DFT results

The (10-10) surface of intermetallic MgLaRu (P-62m) (12.5 Å film) was studied in PBEsol, where its electronic density of states near the Fermi level (within about 0.2 eV) equals 0.524 states/eV per atom.
HfTiPd (P4/mmm) was studied in PET-OMat-S (machine-learned potential), where its V/N equals 17.9 A^3/atom.
Within MACE-MPA-0 (machine-learned potential), neutral antisite Co on the B sublattice in titanium cobalt boride (Ti3Co5B2) (P4/mbm) (40-atom cell, from the pure elements) is found to have a defect formation energy of 2.75 eV.
Within PBEsol, the (101) surface of magnesium zirconium nitride (MgZrN2) (I4_1/amd) (4.0 Å film) is found to have a surface formation energy of 1.50 J/m2.
Within SevenNet-l3i5 (machine-learned potential), K2AsOF5 (I4mm) is found to have a V/N of 16.9 A^3/atom.
Within r2SCAN, the (10-10) surface of Sc3NiGa3Ge2 (P-62m) (22.9 Å film) is found to have a surface formation energy of 1.03 J/m2.
Within SG4, the (11-20) surface of NiAs-type NbS (8.1 Å film) (remark: doubtful: it includes the strain energy of another functional's geometry) is found to have a surface formation energy of 1.43 J/m2.
Within r²SCAN+D3(BJ), a sheet of TaNbCSe2 (P3m1) (3 layers) is found to have an electronic density of states near the Fermi level (within about 0.2 eV) of 0.225 states/eV per atom.
Within PBEsol, a (100) film of ZrCo2P2 (about 7 Å thick (on the ordered crystal's own axes), with Ni for the outermost Co) is found to have a ⟨d_NN⟩ of 2.254 Å, a geometric thickness (center to center of the outermost atoms) of 5.804 Å and a shortest interatomic distance between a substituted site and the remainder of the film of 2.127 Å.
Within r²SCAN0, spinel ZnGa2O4 (Fd-3m) is found to have a computed maximum bandgap in the neighbourhood of the Fermi energy of 5.735 eV and a computed E_LUMO − E_HOMO of 5.735 eV.
Within r2SCAN, Pb substituting for Tl in KTlI2 (R-3m) (1 in 7) is found to have a M_tot per cell of 1 μ_B and a largest local spin magnetic moment μ_spin of 0.501 μ_B.
Within LDA, the (110) surface of intermetallic MgSc4Al5 (P4/mmm) (8.9 Å film) is found to have an electronic density of states near the Fermi level (within about 0.2 eV) of 0.782 states/eV per atom.
Within HSE06, the (110) surface of indium gallium antimonide (InGaSb2) (Pmc2_1) (11.6 Å film) (remark: doubtful: it includes the strain energy of another functional's geometry) is found to have a surface formation energy of 0.38 J/m2.
Within r2SCAN, Ba2PoMnO6 (Fm-3m) (remark: not the ground state) is found to have an a-axis lattice constant of 8.268 Å, a calculated density of 7.458 g/cc, a ⟨d_NN⟩ of 2.159 Å and a separation of the closest pair of atoms of 1.933 Å.
K4Cu2AsSb (Amm2) was studied in PET-OMat-S (machine-learned potential), where its isotropic shear modulus μ (Hill approximation) equals 8.34 GPa, its VRH Young's modulus equals 21.92 GPa, its isotropic Poisson ratio (VRH) equals 0.314, its polycrystalline longitudinal sound velocity equals 3.091 km s⁻¹, its transverse acoustic velocity v_T in polycrystalline form equals 1.610 km s⁻¹ and its Debye temperature Θ_D from the average sound velocity equals 170.8 K.
Within WC, intermetallic AuCu5 (P-62m) is found to have an electronic density of states near the Fermi level (within about 0.2 eV) of 0.316 states/eV per atom.
barium rhodium germanide (BaRh3Ge2) (P6/mmm) was studied in HSEsol, where its computed bandgap equals 0.00 eV.
A substitutional Se impurity at the S site (site 3 of 6) in Sn2S3Te (P3m1) (1 in 18) was studied in vdW-DF2 (remark: doubtful: it includes the strain energy of another functional's geometry), where its energy of substitution equals 0.39 eV.
Within r2SCAN, indium aluminum phosphide (In3Al2P5) (Cm) is found to have an a-axis lattice constant of 13.44 Å, a lattice parameter b of 4.047 Å and a lattice constant c of 9.921 Å.
A (0001) film of intermetallic CrCo3 (about 8 Å thick, with Fe for the outermost Co) was studied in PBEsol (remark: doubtful), where its electronic density of states near the Fermi level (within about 0.2 eV) equals 0.798 states/eV per atom, its spin polarisation near the Fermi level equals -48.84 % and its largest local spin magnetic moment μ_spin equals 2.043 μ_B.
Neutral antisite Te on the Ga sublattice (next to 1 In, 1 Se and 2 Te) in a sheet of In6Ga2TeSe7 (32-atom cell) was studied in HSE06, where its computed maximum bandgap in the neighbourhood of the Fermi energy equals 1.200 eV, its computed E_LUMO − E_HOMO equals 1.200 eV, its M_tot per cell equals 1 μ_B and its largest local spin magnetic moment μ_spin equals 0.313 μ_B.
A substitutional In impurity at the Mo site in WC-type MoC (1 in 18) was studied in r2SCAN, where its energy of substitution equals 5.18 eV.
copper zirconium fluoride (Cu2ZrF8) (I422) was studied in r2SCAN, where its largest local spin magnetic moment μ_spin equals 0.785 μ_B.
Within PBEsol, intermetallic V2Pt3 (I4/mmm) is found to have an electronic density of states near the Fermi level (within about 0.2 eV) of 0.715 states/eV per atom, an isotropic shear modulus μ (Hill approximation) of 131.4 GPa, a VRH Young's modulus of 338.7 GPa, an elastic stiffness coefficient c11 of 524.7 GPa, an elastic stiffness coefficient c12 of 95.92 GPa and an elastic stiffness coefficient c13 of 184.2 GPa.
Within HSE06, a substitutional Sb impurity at the Sn site (4-fold site) in intermetallic MgIr2Sn2 (P2/c) (1 in 12) is found to have an electronic density of states near the Fermi level (within about 0.4 eV) of 0.330 states/eV per atom.
Within r²SCAN+SOC, the (100) surface of Zn3S2Te (Imm2) (9.9 Å film) is found to have a surface formation energy of 0.38 J/m2.
A (10-10) film of intermetallic Mg3Ir2PdIn3 (about 13 Å thick (on the ordered crystal's own axes), with Al for the outermost In) was studied in SOGGA, where its computed bandgap equals 0.00 eV.
Within r2SCAN, scandium bismuth oxide (ScBiO4) (P2/c) is found to have an electron effective mass of 0.40 m_0.
Zn2SnSe3S (Cm) was studied in HSE06, where its median photon energy of the optical transitions equals 6.279 eV and its mixing enthalpy with respect to P-42m Zn2SnSe4 and P-42m Zn2SnS4 equals 3.487 meV atom⁻¹.
Within r2SCAN, the (11-20) surface of Hg2Zn3Te5 (R3m) (6.6 Å film) is found to have a surface formation energy of 0.23 J/m2.
Within r2SCAN, the (010) surface of manganese aluminum boride (MnAlB) (C2/m) (4.4 Å film) is found to have an E_vac − E_F of 4.57 eV.
CrCo5 (Cm) was studied in MACE-MPA-0 (machine-learned potential) (remark: without LO-TO splitting), where its ω_max(Γ) equals 238 cm^-1.